DFT results

Crystal	Symmetry	System	experimental value	Functional	Remark	Result
stannite copper cadmium germanium selenide	I-42m	Mn substituting for Cd, sublattice concentration 1/4	undoped Cu2CdGeSe4 (α, stannite type, I-42m): band gap 1.29 eV	HSE06 hybrid DFT	-	calculated largest Eg near the Fermi energy 0.867 eV; calculated gap between the highest occupied and lowest unoccupied levels 0.867 eV; net μ_spin per cell 5 μ_B; maximum local spin moment 4.538 μ_B
RhPt4	I4/m	-	-	MACE-MPA-0 (machine-learned potential)	-	elastic stiffness c44 89.03 GPa; highest Γ-point phonon frequency of the simulation cell 170.6 cm^-1; VRH Poisson's ratio 0.373; longitudinal acoustic velocity (polycrystalline average) 4.212 km/s; vt (polycrystal) 1.898 km/s; ΘD (elastic) 256.2 K
SrPd3P	C2/m	Au substituting for Pd (12-fold site), sublattice concentration 1/18	-	HSE12s	doubtful: it relaxed to a cell whose proportions differ from the given one's by over 8%	electronic DOS in a window of about ±0.4 eV centered on the Fermi energy 0.302 states/eV per atom
NiCo2Se4	I4_1/amd	P substituting for Se, sublattice concentration 1/16	-	r2SCAN meta-GGA	-	ΔE_sub 0.49 eV
Ba2ThAg2Se5	C2/m	(010) surface, 8.7 Å film	-	r²SCAN+SOC	doubtful: it includes the strain energy of another functional's geometry	surface energy σ 0.63 J/m2
Ru3Pt5Al8	Pm-3m	-	-	DFT (PBEsol)	doubtful	reflectance (589 nm) 47.71 %; Im(ñ) at 589 nm 2.637
Nb8AsP7	Amm2	S substituting for P (site 4 of 5), sublattice concentration 1/14	-	r2SCAN meta-GGA	-	electronic DOS in a window of about ±0.4 eV centered on the Fermi energy 0.271 states/eV per atom
Ba2PI	R-3m	(11-20) surface, 7.0 Å film	-	HSE06 hybrid DFT	-	E_vac − E_CBM 1.96 eV
Ti2Cr	I4/mmm	(101)-oriented surface, 14.5 Å slab	-	BLYP	-	workfunction 3.21 eV
FePd3Cu	Cmcm	(110)-oriented surface, 7.6 Å slab	-	r²SCAN+rVV10	-	workfunction 4.59 eV
AgCu3	Imma	-	-	r²SCAN+D3(BJ)-ATM+SOC	doubtful: it includes the strain energy of another functional's geometry	formation energy 0.10 eV per atom
Sc5Ni2Sn	Fmmm	Pd substituting for Ni, sublattice concentration 1/8	-	DFT-LDA	doubtful: it includes the strain energy of another functional's geometry	ΔE_sub -0.73 eV
Al (aluminium)	I4/mmm	substitutional Ru dopant, x_Ru = 6.25%	-	DFT-LDA	-	electronic DOS in a window of about ±0.4 eV centered on the Fermi energy 0.435 states/eV per atom
Ba2SrO3	Immm	-	-	MACE-MPA-0 (machine-learned potential)	-	arithmetic mean of the Voigt and Reuss shear moduli 39.37 GPa; Hill-averaged Young's modulus 99.25 GPa; VRH Poisson's ratio 0.261
Sr4Mg3Ag	P4/mmm	(110) surface, 14.3 Å film	-	vdW-DF3-opt2	-	electronic DOS in a window of about ±0.2 eV centered on the Fermi energy 0.890 states/eV per atom
Ca3V2O8 (tricalcium divanadate)	C2/m	Pb substituting for Ca (site 2 of 2), sublattice concentration 1/12	-	HSE06 hybrid DFT	-	lattice constant a 10.01 angstrom; cell parameter along the b axis 5.536 angstrom; unit-cell edge length c 6.792 angstrom; mean dopant–neighbour distance over the 6 closest atoms 2.570 angstrom; per-atom volume change ΔV/V0 1.209 %
CaMg2Pt	Pnma	neutral missing Ca atom, 32-site supercell	-	r2SCAN meta-GGA	-	electronic DOS in a window of about ±0.4 eV centered on the Fermi energy 0.461 states/eV per atom
Mo3Re2S10	Cm	sheet, 1 layer	-	BEEF-vdW	-	E_vac − E_VBM 4.77 eV
Ru3Ir2NiAl2	P4/mmm	(110)-oriented surface, 5.8 Å slab	-	DFT (PBEsol)	-	calculated Eg 0.00 eV
Cu2O	Pn-3m	-	band gap 2.1 eV (298 K)	WC	-	calculated largest Eg near the Fermi energy 0.536 eV; calculated gap between the highest occupied and lowest unoccupied levels 0.536 eV
MoOBrCl3	P1	-	-	rev-vdW-DF2	-	electron effective mass 1.41 m_0
YTi2S4I	P4/mmm	(101)-oriented surface, 12.4 Å slab	-	r2SCAN meta-GGA	-	⟨dNN⟩ 2.419 angstrom; film thickness measured between the outermost atomic centers 11.59 angstrom; smallest interatomic separation 2.195 angstrom
PtZn3	I4/mmm	-	-	HSE06 hybrid DFT	-	electronic DOS in a window of about ±0.4 eV centered on the Fermi energy 0.184 states/eV per atom
Ga4TeSeS2	Pm	sheet, 1 layer	-	r²SCAN+D3(BJ)-ATM	-	cleavage energy 0.19 J/m2